Computed values

Within optB88-vdW//rev-vdW-DF2, the surface reaction SiH4_ads → SiH3_ads + H_ads on Ru(0001) with 6.9 × 10¹⁴ cm⁻² of preadsorbed Cl (slab area 1.02 × 10⁻¹⁴ cm² per cell) (remark: not checked against measurements; it may split as it lands) is found to have a reaction energy for separately adsorbed reactants and products of -0.19 eV.
Within optB88-vdW//rev-vdW-DF2, the bond-breaking step that turns adsorbed HfHCl2 into adsorbed HfHCl plus chlorine adatom on Hf/N-terminated HfN(100) (remark: this method puts whole depositions too far uphill) is found to have a reaction energy for separately adsorbed reactants and products of 0.24 eV.
the reaction Ru(tmm)(CO)* → Ru(CO)* + tmm* on Al/Ru-terminated RuAl(110) (tmm: trimethylenemethane) was studied in r2SCAN+rVV10//rev-vdW-DF2 (remark: this method puts whole depositions too far uphill; the slab's lower magnetic state isn't used), where its reaction energy for separately adsorbed reactants and products equals 0.69 eV.
the reaction SiH2I2* → SiH2I* + I* on Si-terminated tetragonal MoSi2(112) precovered with 3.6 (Cp) per nm² (slab area 1.65 × 10⁻¹⁴ cm² per cell) was studied in RPBE//rev-vdW-DF2 (remark: not checked against measurements; the layer rearranges into a higher form than its reference, and a lower one may exist; the search may have missed a lower arrangement of the layer), where its reaction energy for separately adsorbed reactants and products equals 1.18 eV.
Within RPBE//rev-vdW-DF2, the surface step H2* → 2 H* over Al-terminated Al3Ta(110) carrying 17.2 Al per nm² (slab area 1.4 × 10⁻¹⁴ cm² per cell) (remark: not checked against measurements; a stray imaginary mode, so a lower structure may lie near) is found to have a reaction energy for separately adsorbed reactants and products of 0.26 eV.
the reaction CH4* → CH3* + H* on Ni-terminated δ-Ni2Si(100) (axes b < a < c) precovered with 7.6 CH3 per nm² (slab area 1.05 × 10⁻¹⁴ cm² per cell) was studied in rev-vdW-DF2 (remark: not checked against measurements; the layer rearranges into a higher form than its reference, and a lower one may exist; the search may have missed a lower arrangement of the layer), where its reaction energy for separately adsorbed reactants and products equals 1.62 eV.
cyclo[CH2CH2CH2CH2CH2CH2CH2CH2]* → cyclo[CH2CH2CH2CH2CH2CH2CH2CH]* + H* on the Al/Cu-terminated η2-CuAl(001) surface (axes b < c < a) was studied in r2SCAN+rVV10//rev-vdW-DF2 (remark: not checked against measurements), where its reaction energy for separately adsorbed reactants and products equals 0.11 eV.
The reaction SH* → S* + H* (decomposition of an adsorbed fragment; the group's H moves to a surface Sb atom that is three or more bonds from its site, and its S atom bonds to a surface Sb atom that is bonded to its site) at two bonded surface atoms (Ga-SH and Sb-H) on GaSb (110) surface, otherwise clean (slab model with a 1.58 nm² lateral cell) was studied in rev-vdW-DF2//r2SCAN+rVV10 (remark: not checked against measurements), where its reaction energy ΔE equals 1.52 eV and its reaction energy to the product at the most stable site found equals 0.60 eV.
Within rev-vdW-DF2, AlH2(CH3)(ads) → AlH2(ads) + CH3(ads) on Al-terminated ZrAl3-type ZrAl3(110) (remark: this method puts whole depositions too far uphill) is found to have a reaction energy for separately adsorbed reactants and products of 0.55 eV.
Within optB88-vdW//rev-vdW-DF2, the surface reaction CH2C(O)CHCHCHCH_ads → CH2C(O)CHCHCHC_ads + H_ads on single-crystal Pt(111) (remark: not checked against measurements) is found to have a reaction energy for separately adsorbed reactants and products of 0.27 eV.
cleavage of chlorine from surface-bound Al(CH3)Cl2, with Al(CH3)Cl and Cl both staying adsorbed, on NiAl(100) terminated by aluminum was studied in RPBE//rev-vdW-DF2 (remark: this method puts whole depositions too far uphill), where its reaction energy for separately adsorbed reactants and products equals -0.02 eV.
Within PBE0-D3(BJ) on r2SCAN+rVV10 geometries, the reaction Zr-O + NH3 → Zr-NH2 + H-O of one molecule with one Zr-O bond in non-crystalline Zr2Al2O7 (mean of representative bonds, n = 3) (remark: the same calculation in r2SCAN+rVV10 missed its lab check on reaction energies; a learned potential made the glass; the search is unsure in glasses with a metal; at some sites the attacked bond doesn't fully break; at some sites it includes a lasting rearrangement of the glass) is found to have a Δ_rE relative to the infinitely separated molecule and glass, negative if exoergic of 2.17 eV.
The etch step (*Si)GeH2Cl + H(g) → *Si• + GeH3Cl(g) (H• breaking the last Ge-Si back bond, from the Ge side) on H-Si(111) surface with each top Si atom singly terminated (simulation box with 1.15 nm² in-plane area) was studied in RPBE//r2SCAN+rVV10 (remark: not checked against measurements), where its overall reaction energy (isolated reactants to isolated products) equals -1.21 eV, its reaction energy ΔE_r (free reactants to adsorbed products, desorption excluded) equals -1.12 eV and its desorption energy of the gas-phase product equals -0.09 eV.
the reaction Cu(P(CH3)3)(Cp)* → Cu(P(CH3)3)* + (Cp)* on Cu(111) was studied in rev-vdW-DF2 (remark: this method puts whole depositions too far uphill), where its reaction energy for separately adsorbed reactants and products equals -0.26 eV.
Within r2SCAN+rVV10//rev-vdW-DF2, MoI* + H* → Mo* + HI* on Mo5Si3 (110), Si-terminated surface (remark: this method puts whole depositions too far uphill) is found to have a reaction energy for separately adsorbed reactants and products of 2.76 eV.
The etch step (*N)2(*NH)SiCl + HCl(g) → (*N)(*NH)SiCl2 + *NH (HCl breaking the Si-N back bond (to *N)) on NH2/NH-terminated β-Si3N4(0001) (6.0 NH2/nm², 6.0 NH/nm²) (simulation box with 1.50 nm² in-plane area) was studied in r2SCAN+rVV10 (remark: not checked against measurements), where its reaction energy from separated reactants to product equals 1.91 eV and its ΔE_rxn (separated reactants → product, best site found) equals 0.72 eV.
Within HSE06-D3(BJ)//r2SCAN+rVV10, the ligand transfer F* + TiBr4 → Br* + TiFBr3, which hands Br to a top La atom (originally bonded to 9 F) on (0001) facet of LaF3 (periodic surface cell, 1.33 nm² in area) (remark: not checked against measurements; other bonds change too) is found to have an overall reaction energy, separated reactants to separated products of -0.45 eV, an energy of the adsorbed products relative to the separated reactants, before desorption of -1.94 eV and a desorption energy (E_des) of the gas-phase product of 1.48 eV.
the elementary step NH3* → NH2* + H* on NH-covered Ir(211) with 9.1 preadsorbed NH per nm² (slab area 1.09 × 10⁻¹⁴ cm² per cell) was studied in r2SCAN+rVV10//rev-vdW-DF2 (remark: not checked against measurements; the layer rearranges into a higher form than its reference, and a lower one may exist), where its reaction energy for separately adsorbed reactants and products equals 0.35 eV.
Within rev-vdW-DF2, the reaction IrF* → Ir* + F* on Al/Ir-terminated IrAl(110) precovered with 15.6 Al per nm² (1.02 nm² cell) (remark: this method puts whole depositions too far uphill; the surface itself rearranges) is found to have a reaction energy for separately adsorbed reactants and products of -0.76 eV.
Within rev-vdW-DF2, bond scission in adsorbed SiICH3 yielding SiCH3* + I* on the Si/Ti-terminated (131) plane of the C54 polymorph of TiSi2 (Miller indices for a < b < c) (remark: not checked against measurements) is found to have a reaction energy for separately adsorbed reactants and products of -0.92 eV.
The reaction Si-O + H2S → Si-SH + H-O of one molecule with one Si-O bond in amorphous SiOCN with 11% H (modelled as Si40O40N18C10H14) (lowest found in a search over such bonds) was studied in r2SCAN+rVV10 (remark: this method missed its lab check on reaction energies; the glass is a bond-switching model), where its Δ_rE relative to the infinitely separated molecule and glass, negative if exoergic equals -0.25 eV.
Within r2SCAN+rVV10//rev-vdW-DF2, the reaction N2H4* → 2 NH2* on Rh(111) precovered with 1.9 (EtCp) per nm² (1.57 nm² cell) (remark: not checked against measurements; the slab's lower magnetic state isn't used) is found to have a reaction energy for separately adsorbed reactants and products of -1.46 eV.
Within optB88-vdW//rev-vdW-DF2, the reaction CCCCC* → CCC* + C2* on Al/Cu-terminated θ-CuAl2(101) (remark: not checked against measurements; the surface itself rearranges) is found to have a reaction energy for separately adsorbed reactants and products of 0.20 eV.
Within HSE06-D3(BJ)//r2SCAN+rVV10, the ligand transfer Cl* + BBr3 → Br* + BClBr2, which hands Br to a top Cu atom (originally bonded to 3 Cl) on (110) facet of CuCl (periodic surface cell, 1.60 nm² in area) (remark: not checked against measurements; the ligand ends on another atom; the whole slab distorted, so it may not be the real surface) is found to have an overall reaction energy, separated reactants to separated products of -0.19 eV.
Within optB88-vdW//rev-vdW-DF2, the reaction CH3NH* → CH2NH* + H* on Si-terminated HfSi(210) (axes b < c < a) (remark: not checked against measurements) is found to have a reaction energy for separately adsorbed reactants and products of 0.17 eV.
Within ωB97M-V//r2SCAN+rVV10, the ligand transfer F* + B(NMe2)3 → NMe2* + BF(NMe2)2, which hands NMe2 to a top Li atom (originally bonded to 5 F) on (100) facet of LiF (periodic surface cell, 1.18 nm² in area) (remark: not checked against measurements; a surface atom is also pulled from its site; the product has a lower form) is found to have an overall reaction energy, separated reactants to separated products of 3.19 eV and a desorption energy (E_des) of the gas-phase product of 0.90 eV.
Within r2SCAN+rVV10, the reaction Si-O + NH3 → Si-NH2 + H-O of one molecule with one Si-O bond in non-crystalline Hf2Si2O5N2 (for cleavage of one typical 1.59 Å bond between the Si under attack (bound to 4 O) and the departing O (bound to 1 Si and 1 Hf, bond angle 129°)) (remark: this method missed its lab check on reaction energies; a learned potential made the glass; other bonds change too; the search is unsure in glasses with a metal) is found to have a Δ_rE relative to the infinitely separated molecule and glass, negative if exoergic of 0.65 eV.
the reaction ZrCp2Cl* → ZrCpCl* + (Cp)* on Si-terminated ZrSi2(021) (axes c < a < b) was studied in r2SCAN+rVV10//rev-vdW-DF2 (remark: this method puts whole depositions too far uphill), where its reaction energy for separately adsorbed reactants and products equals -0.52 eV.
The reaction SiH2Cl* → SiH2* + Cl* (decomposition of an adsorbed fragment; the group's Cl moves to a surface Ge atom that is three or more bonds from its site, and its Si atom bonds to a surface Ge atom that is two bonds from its site) at the two atoms of one dimer (Ge-SiH2Cl and Ge-Cl) on otherwise bare Ge(001)-(2×1) strained −3.0% in plane (slab model with a 2.41 nm² lateral cell) was studied in r2SCAN+rVV10 (remark: not checked against measurements; a state with two lone dangling bonds may have a lower, spin-polarized form; other bonds change too; the reference surface relaxed to a lower form), where its reaction energy ΔE equals 0.50 eV.
Within RPBE//rev-vdW-DF2, the elementary step MoNBr* + H* → MoN* + HBr* on β-Mo2N(001) with mixed Mo/N termination (remark: this method puts whole depositions too far uphill) is found to have a reaction energy for separately adsorbed reactants and products of 2.67 eV.
Within r2SCAN+rVV10//rev-vdW-DF2, the Langmuir–Hinshelwood step CH3CH2OH* + Br* → CH3CH2O* + HBr* on the (110) surface of Mo precovered with 5.3 Br per nm² (slab area 1.12 × 10⁻¹⁴ cm² per cell) (remark: not checked against measurements; the layer rearranges into a higher form than its reference, and a lower one may exist) is found to have a reaction energy for separately adsorbed reactants and products of 0.84 eV.
Within rev-vdW-DF2//r2SCAN+rVV10, the reaction O-Pd(acac)* + HCOOH → O-Pd(O2CH)* + Hacac (co-reactant's ligand exchange; following O-H* + Pd(acac)2 → O-Pd(acac)* + Hacac; the grafted Pd is bonded to one O and one OH of the surface) on α-cristobalite SiO2(101) slab with 4.9 single Si–OH groups per square nanometer of surface (simulation box cross-sectional area: 1.63 nm2) (remark: not checked against measurements; other bonds change too) is found to have an overall reaction energy ΔE (isolated reactants → isolated products) of 1.07 eV and a desorption energy E_des of the gaseous product of 0.62 eV.